First-principles data

We ran DFT (r2SCAN) on a Pt-on-Pd substitution (next to 3 Ga, 4 Pd, 3 Sc and 1 Zr) in hexagonal ScZrPd4Ga2 (P-6m2, no. 187) (1 in every 16 substituted) and found that its density of states within about 0.4 eV of the Fermi level is 0.530 states/eV per atom.

When Sc5Ag4Sn (P4/mmm) is calculated with r²SCAN+SOC, the density of states within about 0.4 eV of the Fermi level is 0.868 states/eV per atom.

When a Nb-on-W substitution (next to 2 Ge and 8 Si) in tetragonal ordered W0.5Mo0.5Ge0.5Si1.5 (P4/mmm, no. 123) (1 in every 8 substituted) is calculated with DFT (r2SCAN), the density of states within about 0.4 eV of the Fermi level is 0.165 states/eV per atom.

When a Hf-on-Mn substitution in Heusler Co2MnGa (Fm-3m, no. 225) (25% Hf doping) is calculated with DFT (r2SCAN), the density of states within about 0.4 eV of the Fermi level is 0.687 states/eV per atom, the spin polarisation near the Fermi level is 10.16 %, the net spin moment of the cell is 14.14 μB and the largest spin moment on one atom is 3.170 μB.

We ran hybrid DFT (HSE06) on cubic NiRh3Al8 (Pm-3m, no. 221) and found that its density of states within about 0.4 eV of the Fermi level is 0.358 states/eV per atom.

We ran rVV10 on a neutral S antisite on the Se site (site 5 of 7) in trigonal ordered Hf0.5Ti0.5S0.25Se1.75 (P3m1, no. 156) (36-site supercell) and found that its density of states within about 0.4 eV of the Fermi level is 0.292 states/eV per atom.

When a Sn-on-Sb substitution (site 1 of 2) in tetragonal Sc8BiSb5 (I-4, no. 82) (1 in every 10 substituted) is calculated with AM05, the density of states within about 0.4 eV of the Fermi level is 0.960 states/eV per atom.

When a Zn-on-Au substitution (next to 5 Au, 4 Sc and 1 V) in tetragonal ScVAu4 (P4/mmm, no. 123) (1 in every 16 substituted) is calculated with DFT (PBEsol), the density of states within about 0.4 eV of the Fermi level is 0.576 states/eV per atom, the spin polarisation near the Fermi level is 48.14 %, the net spin moment of the cell is 5.888 μB and the largest spin moment on one atom is 1.624 μB.

We ran BEEF-vdW on a neutral vacant Pd site (site 5 of 5) in tetragonal Y3VPd12 (P4/mmm, no. 123) (32-site supercell) and found that its density of states within about 0.4 eV of the Fermi level is 0.521 states/eV per atom.

We ran DFT (PBEsol) on tetragonal Ti3Cu (P4/mmm, no. 123) (remark: doubtful: the average over energy may be far from the value at the Fermi level itself, and can even change the other way) and found that its density of states within about 0.4 eV of the Fermi level is 1.002 states/eV per atom.

We ran DFT (r2SCAN) on a Cu-on-Ni substitution (next to 12 Ni) in cubic CoNi7 (Fm-3m, no. 225) (1 in every 28 substituted) and found that its density of states within about 0.4 eV of the Fermi level is 1.037 states/eV per atom, its spin polarisation near the Fermi level is -73.59 %, its net spin moment of the cell is 27.54 μB and its largest spin moment on one atom is 1.971 μB.

We ran MS-B86bl on a neutral Mg vacancy in Sr2MgAu4Si3 (P-4m2) (40-atom cell) and found that its density of states within about 0.4 eV of the Fermi level is 0.366 states/eV per atom.

We ran DFT (r2SCAN) on an Ag-on-Pt substitution in tetragonal ordered W0.5Mo0.5Pt (P4/mmm, no. 123) (1 in every 16 substituted) and found that its density of states within about 0.4 eV of the Fermi level is 0.715 states/eV per atom.

We ran hybrid DFT (HSE06) on triclinic Sc5SbTe5 (P-1, no. 2) and found that its density of states within about 0.4 eV of the Fermi level is 0.338 states/eV per atom.

When a neutral Al antisite on the N site in trigonal Y9Al3N2 (P-3m1, no. 164) (28-site supercell) is calculated with DFT (r2SCAN), the density of states within about 0.4 eV of the Fermi level is 0.650 states/eV per atom.

We ran BEEF-vdW on a neutral Cu vacancy in Y2MnCuC (P4/mmm) (30-atom cell) (remark: not the ground state) and found that its density of states within about 0.4 eV of the Fermi level is 0.832 states/eV per atom, its spin polarisation near the Fermi level is -39.95 %, its net spin moment of the cell is 12.17 μB and its largest spin moment on one atom is 2.552 μB.